Simulation summary

| Formula | Symmetry | Method | Strongest infrared line [cm-1] | Strongest infrared line's intensity [km/mol] | Total infrared intensity [km/mol] | Highest polar longitudinal frequency [cm-1] |
|---|---|---|---|---|---|---|
| NH₄NaPO₃F·H₂O | Pc, No. 7 | r²SCAN+rVV10 and r²SCAN | 3077 | 1173 | 10144 | 3613 |
| LiInRh₄O₈ | F4̄3m, No. 216 | DFT (r2SCAN) | 510 | 4274 | 7266 | 630 |
| Er₂Cu₂O₅ | Pna2₁, No. 33 | r²SCAN and HSE06 | 421 | 1379 | 5552 | 647 |
| Ba2U2O7 | Imma | r²SCAN+U and HSE06 | 434 | 1916 | 11835 | 664 |
| La₅V₂O₁₂ | C2, No. 5 | PBEsol+U | 274 | 3832 | 20596 | 751 |
| ZnH₄C₄O₄ | C2/c, No. 15 | DFT (r2SCAN) | 1540 | 1670 | 4222 | 3096 |
| BiSbSe₃ | Pnma, No. 62 | r²SCAN+rVV10 and r²SCAN | 89 | 966 | 2248 | 207 |
| LaSeCl | Pnma, No. 62 | r²SCAN+rVV10 and r²SCAN | 128 | 242 | 872 | 261 |
| BaCa(O₂)₂ | P1̄, No. 2 | DFT (r2SCAN) | 238 | 360 | 1922 | 457 |
| Ba3Ge2B6O16 | P-1 | DFT (r2SCAN) | 914 | 3295 | 22039 | 1430 |
| CuMoO₄ | Cmcm, No. 63 | r²SCAN and HSE06 | 671 | 1762 | 3862 | 999 |
| Fe(C3H6O)2(SCN)2 | P-1 | r²SCAN+rVV10 and HSE06 | 2125 | 1896 | 5235 | 3174 |